Computed values

α-quartz germanium oxide [#152], hydrogen at an interstitial site neighboring aluminum incorporated on the germanium sublattice, charge +1, spin 1/2, about C1 symmetry, nucleus: Ge with 4 O at 1.73 to 1.75 Å, 4.02 Å from the atom with the most spin by HSE06 hybrid DFT (remark: HSE06, which gave the structure, may spread the hole too far) => C_Q(⁷³Ge) 11.1 MHz, η 0.49, spin density integrated over the atom's Voronoi cell -0.001 electrons, net s-electron spin within the atom's projector augmented-wave sphere -0.001 electrons, l = 1 component of the spin population in the atom's PAW sphere -0.001 electrons, d-orbital spin population in the atom's PAW sphere 0.001 electrons
baddeleyite (zirconium oxide), germanium incorporated on the zirconium sublattice neighboring carbon incorporated on the oxygen sublattice, charge -1, spin 1/2, on the O site with 4 Zr at a mean 2.21 Å, about C1 symmetry, nucleus: Ge with 3 O at 1.81 to 1.87 Å and 1 C at 1.91 Å, part of the defect, 1.91 Å from the atom with the most spin by HSE06 hybrid DFT (remark: this charge is never the stable one) => C_Q(⁷³Ge) 79.8 MHz, η 0.33, spin density integrated over the atom's Voronoi cell -0.003 electrons, net s-electron spin within the atom's projector augmented-wave sphere -0.009 electrons, l = 1 component of the spin population in the atom's PAW sphere -0.005 electrons, d-orbital spin population in the atom's PAW sphere 0.006 electrons
β-Ga2O3 [C2/m], Fe on Ga's site next to Ge on Ga's site, charge 0, spin 2, on the Ga site with 4 O at a mean 1.84 Å and the Ga site with 6 O at a mean 2.00 Å, about C1 symmetry, nucleus: Ge with 4 O at 1.73 to 1.78 Å, part of the defect, 3.32 Å from the atom with the most spin by r2SCAN on HSE06 geometries => C_Q(⁷³Ge) 25.8 MHz, spin density integrated over the atom's Voronoi cell 0.004 electrons
2H-aluminium nitride, germanium incorporated on the aluminum sublattice neighboring germanium incorporated on the aluminum sublattice, charge -1, spin 1/2, about Cs symmetry, nucleus: Ge with 3 N at 2.02 to 2.04 Å, part of the defect, 2.81 Å from the atom with the most spin by PBEsol on HSE06 geometries (remark: this charge is never the stable one) => C_Q(⁷³Ge) 38.0 MHz, spin density integrated over the atom's Voronoi cell 0.089 electrons
alpha-aluminium oxide, germanium incorporated on the aluminum sublattice neighboring germanium incorporated on the aluminum sublattice, charge -1, spin 1/2, about C1 symmetry, nucleus: Ge with 6 O at 2.05 to 2.31 Å, part of the defect, 3.43 Å from the atom with the most spin by HSE06 hybrid DFT (remark: this charge is never the stable one) => C_Q(⁷³Ge) -19.4 MHz, η 0.42, spin density integrated over the atom's Voronoi cell 0.002 electrons, net s-electron spin within the atom's projector augmented-wave sphere 0.001 electrons
beta-trisilicon tetranitride [#176], hafnium incorporated on the silicon sublattice neighboring germanium incorporated on the silicon sublattice, charge -1, spin 1/2, about C1 symmetry, nucleus: Ge with 4 N at 1.79 to 1.83 Å, part of the defect, 3.33 Å from the atom with the most spin by DD-PBE0 on HSE06 geometries (remark: this charge is never the stable one) => C_Q(⁷³Ge) 21.2 MHz, spin density integrated over the atom's Voronoi cell 0.002 electrons